First-principles data

compound & symmetry & functional & calculated direct band gap [eV] \\
\hline
MgHg2STe2 & P3m1 & HSE06 & 0.672 \\